compound  space group  case  functional  result
cubic ZnAg₃  No. 221  -  rVV10  density of states within about 0.2 eV of the Fermi level 0.280 states/eV per atom; mean Fermi velocity 12.30 10⁵ m/s
IrSi2  I4/mcm  -  LDA  density of states within about 0.2 eV of the Fermi level 0.290 states/eV per atom
monoclinic La₂Ag₂O₅  No. 12  -3% biaxial strain in the (100) plane  HSE  density of states within about 0.2 eV of the Fermi level 0.202 states/eV per atom; mean in-plane stress, positive in tension -7.066 GPa
trigonal ZrWS₂Te₂  No. 156  -  rVV10  density of states within about 0.2 eV of the Fermi level 0.441 states/eV per atom; shear modulus (Hill average) 9.44 GPa; Young's modulus (Hill average) 26.24 GPa; elastic constant C11 71.29 GPa; elastic constant C12 56.09 GPa; elastic constant C13 19.94 GPa
orthorhombic La₂ZnSn  No. 25  -  BLYP  density of states within about 0.2 eV of the Fermi level 0.725 states/eV per atom; mean Fermi velocity 2.799 10⁵ m/s
IrPtSi2  Pmc21  -  GGA-PBEsol  density of states within about 0.2 eV of the Fermi level 0.143 states/eV per atom; shear modulus (Hill average) 102.3 GPa; Young's modulus (Hill average) 265.5 GPa; Poisson's ratio (Hill average) 0.297; longitudinal speed of sound in a polycrystal 5.282 km/s; transverse speed of sound in a polycrystal 2.837 km/s
hexagonal Zr₃N  No. 182  -  r2SCAN+SOC  density of states within about 0.2 eV of the Fermi level 0.528 states/eV per atom
tetragonal Pt₂AgGa  No. 139  -  r2SCAN-L  density of states within about 0.2 eV of the Fermi level 0.261 states/eV per atom; mean Fermi velocity 9.999 10⁵ m/s